aqueous cleavage of the Si-O bond of Si(C(CH3)3)(OH)2-OSiH3 (a cluster model of a low-k film or a silane's monolayer) by F⁻, 3 additional explicit water molecules, 1 M etchant, associative mechanism | PBE0-D3(BJ)/SMD//B3LYP-D4 (remark: this method missed its lab check) | ΔG‡(25 °C, largest rise from reactants or any earlier minimum) 90.1 kJ/mol | log10 of the per-bond transition state theory rate in s⁻¹ at 25 °C in 1 M etchant -3.0
the reaction Mo(C6H6)(CO)* → Mo(CO)* + C6H6* on Mo(110) precovered with 8.0 O per nm², 1.12 nm² cell | RPBE//rev-vdW-DF2 (remark: the layer rearranges into a higher form than its reference, and a lower one may exist; the barrier may be too high, as the path starts above the reactants' lowest state; only an estimate, as no saddle converged) | activation energy (Ea) relative to the adsorbed reactant state 2.39 eV | reverse barrier referenced to the products adsorbed separately 1.19 eV
atomic N adsorbed on dried amorphous SiO2, with strained, exposed Si and 1.4 free OH per nm², 0.69 adsorbates per nm² | RPBE-D3//r2SCAN+rVV10 (remark: the same calculation in r2SCAN+rVV10 missed its lab check; one small patch, and a learned potential made the glass; the surface is metastable, as it has a lower form; a bond of the surface opens) | binding energy to the surface (negative if bound) -1.90 eV | E_ads (vs. ½ N2) 3.16 eV
beta-Si3N4 in P63/m, S diffusing interstitially, path: the lowest for long-range travel along one line, charge -2 | PBEsol (remark: not checked against measurements) | Em 0.10 eV
monoclinic ZrO2 in P21/c, F on O's site, charge 0, spin 1/2, on the O site with 3 Zr at a mean 2.09 Å, about C1 symmetry, nucleus: Zr with 7 O at 2.08 to 2.27 Å, 3.25 Å from the atom with the most spin | DD-PBE0 on HSE06 geometries (remark: hardly checked against measurements for such a metal; much of the isotropic part may be the PAW potential's error; the isotropic part is numerically unsure by about 3 MHz; the orbital term is left out, and may be large; the isotropic part lacks core polarization) | isotropic component of the ⁹¹Zr hyperfine tensor 31.2 MHz
a shorted capacitor of wurtzite Al0.67Sc0.33N (0001) between Mo(110) electrodes, 10 cation planes thick, ordered alloy with zigzag chains of the rarer cation, bcc Mo strained to fit the film, abrupt single-domain model | TASK on r2SCAN+rVV10 geometries (remark: the same calculation in r2SCAN+rVV10 missed its lab check; includes any change in the interface's bonding) | electron barrier with polarization pointing away from the electrode minus that with it pointing toward the electrode -0.44 eV
bare monoclinic HfO2(001), surface O atom (bonded to 2 Hf, and to Si of the adsorbate; 0.1 Å above the adsorbate-free surface's top heavy atom) beside reacted SiH4 (split into SiH3 (on Hf and O) and H (on Hf)), coverage 0.95 per nm² | r2SCAN ΔSCF on r2SCAN+rVV10 geometries (remark: its lab check passed, but had no case like this; the surface is metastable, as it has a lower form; other products may be lower) | BE(O 1s) relative to E_vac of the surface prior to adsorption (single-line experimental calibration) 537.49 eV | EB(O 1s) − EB(substrate O 1s) 1.44 eV | O 1s initial-state shift vs. the substrate line 0.75 eV | O 1s final-state shift vs. the substrate line 0.69 eV
cleavage of the Ge–O bond by H2SO4 in water for the Ge(OH)3-OGe(OH)3 cluster model of GeO2, associative reaction path, 1 M etchant as a preformed complex, 3 added explicit waters | PBE0-D3(BJ)/SMD//B3LYP-D4 (remark: this method missed its lab check) | complexation free energy at 25 °C (reactant complex minus separated reactants) 1.2 kJ/mol | first transition-state free energy with respect to infinitely separated reactants (germanium–oxygen bond formation and hydrogen transfer, 25 °C) 20.4 kJ/mol | Gibbs energy change from the separated reactants to the first intermediate (adduct) at 25 °C 4.9 kJ/mol | ΔG(IM2) relative to isolated reactants (adduct, T = 25 °C) 34.4 kJ/mol | Gibbs energy ΔG at 25 °C of the third intermediate (an adduct) referenced to infinitely separated reactants 33.6 kJ/mol | Gibbs energy ΔG of the post-reactive complex relative to the reactants at infinite separation (25 °C) 14.4 kJ/mol
isolated system of one neutral nitrogen atom and one neutral iodine atom, lowest state found, φ defined by V(r) = (Z_1Z_2e²/4πε_0r)φ(r) | scalar-relativistic r2SCAN (remark: not checked against measurements) | screening function of the repulsive pair potential at 0.5 Å 0.0730 | screening function of the repulsive pair potential at 0.6 Å 0.0499 | screening function of the repulsive pair potential at 0.7 Å 0.0349 | screening function of the repulsive pair potential at 0.8 Å 0.0253 | screening function of the repulsive pair potential at 0.9 Å 0.0185 | screening function of the repulsive pair potential at 1 Å 0.0130
O-vacancy defect near the interface of an amorphous SiO2 film on amorphous InGaZnO4, 3.3 Å into the amorphous InGaZnO4 from interface 1, total charge +2, reaction: H in the O vacancy + H on a nearby anion → the vacancy + H2 | HISS (remark: one path at one site in one model; not checked against measurements) | ETS − EIS 1.52 eV | barrier height for the reverse reaction 0.38 eV | EFS − EIS 1.14 eV
amorphous Al2O3 with 7.2 OH groups/nm², C atom (bonded to 3 H and C; C-C 1.49 Å) of intact adsorbed acetone, adsorbate coverage of 0.90 per nm² | PBEsol ΔSCF on r2SCAN+rVV10 geometries (remark: one small patch, and a learned potential made the glass; the surface is metastable, as it has a lower form) | BE(C 1s) relative to E_vac of the surface prior to adsorption (single-line experimental calibration) 291.46 eV
gas-phase abstraction reaction of Cl atoms with SiH2I2 to give SiHI2 and HCl | PW6B95-D3(BJ)//ωB97X-D3(BJ) | enthalpy of reaction at 298 K -74.7 kJ/mol